Calculated properties

FeMn2BaSi2O9 (C2) by r2SCAN+U → n-type DOS effective mass 3.2 mₑ, electron effective density of states (Nc) at room temperature 1.5e+20 cm^-3, ΔE to next CB (same spin) 0.52 eV, absolute energy difference between the majority- and minority-spin conduction band edges 2.29 eV, hole mass 27 mₑ, mdh* 8.9 mₑ
Au6CuCa3Ge4 (Imm2) by r2SCAN → electric field gradient Vzz at Cu 3.15 ×10²¹ V/m², EFG asymmetry parameter η at the Cu site 0.59, abs(CQ) for Cu 16.7 MHz, position of the highest-frequency peak in the copper NQR spectrum 8.84 MHz
Ta4FeB (P4/mcc) by r2SCAN → electronic density of states N(EF) with SO coupling 0.54 per eV per atom, cohesive energy per atom with spin-orbit coupling (SOC) 7.07 eV per atom
NpBi2O6 (Pnnm) by r2SCAN → atomic volume 16.9 Å³ per atom
Ni11Hf9 (I4/m) by r2SCAN → atomic volume 15.4 Å³ per atom
orthorhombic CrAg2O4 by r2SCAN → c-axis electron effective mass 3.0 mₑ, electron mass parallel to the b-axis 6.1 mₑ, effective mass of electrons along the crystallographic a axis 17 mₑ
Nb2Ti2EuNa3O12 (P1) by r2SCAN → hole effective mass along a direction 3° from [1−10] 7.0 mₑ, hole effective mass along a direction 14° from [110] 11 mₑ, effective mass of holes at 14° to the c-axis 15 mₑ
Sn2Rh5Y (Immm) by r2SCAN → average Y Bader charge 1.74 e, average Rh Bader charge -0.62 e, average Sn Bader charge 0.68 e
Al5Ir6Sc (Immm) by r2SCAN → imaginary part of the interband dielectric function at 3 eV 13, imaginary part of the interband dielectric function at 5 eV 10
NbFeSr2O6 (P21/c) by r2SCAN+U → VB1–VB2 splitting in the spin channel of the VBM 0.00 eV
AlOs2Sc3 (P4/mmm) by r2SCAN → DOS at EF 0.45 per eV per atom
Al9Pt2La (I41/amd) by r2SCAN → atomic volume 17.1 Å³ per atom
NpIn2SbO8 (Cmmm) by r2SCAN → n-type DOS effective mass 2.3 mₑ, electron effective density of states (Nc) at room temperature 9e+19 cm^-3, ΔE to next CB (same spin) 0.17 eV, hole mass 27 mₑ, mdh* 19 mₑ, 300 K effective density of valence-band states NV 2.1e+21 cm^-3
KFe2S2 (I4/mmm) by r2SCAN → me* (∥ ab) 3.6 mₑ, c-axis electron effective mass 5.8 mₑ
RuZnCa2O6 (C2/m) by r2SCAN → net magnetic moment μ 0.20 μB/atom
Au2BaSiSe3S (P1) by r2SCAN+rVV10 → bulk-to-shear modulus ratio 3.15, longitudinal elastic wave velocity (vl) 2.77 km s⁻¹, vt 1.31 km s⁻¹, mean acoustic wave velocity 1.47 km s⁻¹, Debye temperature 147 K, glass limit of κ_lat 0.34 W/m-K
In2Sc2Rb2O7 (P-31m) by r2SCAN → E_form -2.52 eV per atom
PdLa2CaO6 (P21/c) by GW (G0W0 from r2SCAN) → calculated minimum vertical gap between the valence and conduction bands 3.81 eV, VBM quasiparticle weight Z 0.75, quasi-particle pole strength at the conduction band bottom 0.76, calculated electronic band gap Eg with SOC included 3.77 eV, calculated min. direct gap (incl. SOC) 3.77 eV
InAuTi (F-43m) by r2SCAN → minimum gold–indium bond distance d_min 2.72 Å, minimum titanium–gold bond distance d_min 2.72 Å
MnRbTe2 (I-4m2) by r2SCAN+rVV10 → resistivity–mean free path product along the worst axis 83.9 ×10⁻¹⁶ Ω m², current spin polarisation P 100 %
Hf3NiRh2Ga3 (P-62m) by r2SCAN → Ga 4s orbital occupancy per atom 1.1, DOS-weighted average of E − EF over occupied Ga 4s states -6.89 eV, Ga 4p orbital occupancy per atom 2.4, DOS-weighted average of E − EF over occupied Ga 4p states -3.03 eV
CoPbKCl5 (C2/c) by r2SCAN+U+rVV10 → average QTAIM atomic volume of K 22.8 Å^3, average QTAIM atomic volume of Pb 24.3 Å^3, average QTAIM atomic volume of Co 13.2 Å^3, average QTAIM atomic volume of Cl 35.2 Å^3
AlS (R-3m) by r2SCAN+rVV10 shifted to the HSE06 gap → no(589 nm) 2.49, n (E ∥ c, λ = 589 nm) 2.37
Al5AgSe8 (P-42m) by r2SCAN+rVV10 → second-order elastic constant C11 67.9 GPa, second-order elastic constant C12 44.3 GPa, second-order elastic constant C13 27.8 GPa, second-order elastic constant C33 49.8 GPa, second-order elastic constant C44 17.6 GPa, second-order elastic constant C66 42.4 GPa